Computed values

Q: What does PET-OMat-S (machine-learned potential) give for Al5Ni4Pt (P4/mmm)?
A: The elastic constant C44 is 105.7 GPa, the Poisson's ratio (Hill average) is 0.332, the longitudinal speed of sound in a polycrystal is 5.733 km/s, the transverse speed of sound in a polycrystal is 2.872 km/s and the elastic Debye temperature is 412.7 K.

Task: estimate the PET-OMAD-S (machine-learned potential) result for Ti2HfN3 (I4/mmm).
Answer: elastic constant C44 113.4 GPa, Poisson's ratio (Hill average) 0.244, longitudinal speed of sound in a polycrystal 7.242 km/s, transverse speed of sound in a polycrystal 4.216 km/s and elastic Debye temperature 643.9 K

Q: What does SevenNet-l3i5 (machine-learned potential) give for Zr2GeSiO8 (I-4)?
A: The elastic constant C44 is 66.01 GPa, the Poisson's ratio (Hill average) is 0.332, the longitudinal speed of sound in a polycrystal is 7.730 km/s, the transverse speed of sound in a polycrystal is 3.878 km/s and the elastic Debye temperature is 591.4 K.

Task: estimate the PET-OMat-S (machine-learned potential) result for Sc2Au2SnGe (P-4m2).
Answer: elastic constant C44 51.86 GPa and Poisson's ratio (Hill average) 0.310

Q: What does MACE-MPA-0+D3(BJ) (machine-learned potential) give for BiSbSe3 (R3m)?
A: The elastic constant C44 is 18.86 GPa and the Poisson's ratio (Hill average) is 0.302.

Q: What does PET-OMat-S (machine-learned potential) give for Sn3Zr3N8 (R-3m)?
A: The elastic constant C44 is 65.21 GPa, the highest zone-centre vibration of the computed cell is 701.2 cm⁻¹, the Poisson's ratio (Hill average) is 0.280, the longitudinal speed of sound in a polycrystal is 6.685 km/s, the transverse speed of sound in a polycrystal is 3.696 km/s and the elastic Debye temperature is 511.4 K.

Q: What does MACE-MPA-0 (machine-learned potential) give for AlBiGaScO6 (R3)?
A: The elastic constant C44 is 61.28 GPa, the highest zone-centre vibration of the computed cell is 661.1 cm⁻¹, the energy of mixing from ScGa2AlO6 and ScBi2AlO6 in the R3 structure is -14.56 meV/atom, the Poisson's ratio (Hill average) is 0.291, the longitudinal speed of sound in a polycrystal is 5.918 km/s and the transverse speed of sound in a polycrystal is 3.210 km/s.

Task: estimate the GGA-PBEsol result for chalcopyrite CdSiAs2.
Answer: elastic constant C44 44.19 GPa, Poisson's ratio (Hill average) 0.293, longitudinal speed of sound in a polycrystal 4.682 km/s, transverse speed of sound in a polycrystal 2.534 km/s and elastic Debye temperature 293.1 K

Q: What does GGA-PBEsol give for AlGaIn3As5 (R3m)?
A: The elastic constant C44 is 27.13 GPa, the Poisson's ratio (Hill average) is 0.284, the Vickers hardness (empirical estimate) is 4.593 GPa, the longitudinal speed of sound in a polycrystal is 4.400 km/s, the transverse speed of sound in a polycrystal is 2.417 km/s and the elastic Debye temperature is 270.7 K.

Q: What does MACE-MPA-0 (machine-learned potential) give for ScBS3 (R-3c)?
A: The elastic constant C44 is 29.12 GPa, the highest zone-centre vibration of the computed cell is 731.5 cm⁻¹, the Poisson's ratio (Hill average) is 0.320, the longitudinal speed of sound in a polycrystal is 6.649 km/s, the transverse speed of sound in a polycrystal is 3.424 km/s and the elastic Debye temperature is 425.7 K.

Task: estimate the SevenNet-0 (machine-learned potential) result for In5P3As2 (I-4m2).
Answer: elastic constant C44 26.81 GPa, Poisson's ratio (Hill average) 0.298, Vickers hardness (empirical estimate) 3.706 GPa, longitudinal speed of sound in a polycrystal 4.157 km/s, transverse speed of sound in a polycrystal 2.230 km/s and elastic Debye temperature 245.7 K

Task: estimate the SevenNet-0 (machine-learned potential) result for NiPdFeMn (P4mm).
Answer: elastic constant C44 51.89 GPa, Poisson's ratio (Hill average) 0.279, longitudinal speed of sound in a polycrystal 4.212 km/s, transverse speed of sound in a polycrystal 2.334 km/s and elastic Debye temperature 328.8 K